First-principles data

When ThCr2Si2-type Pd₂BaAs₂ is calculated with r2SCAN+D4, the ΔH_f is -0.83 eV per atom.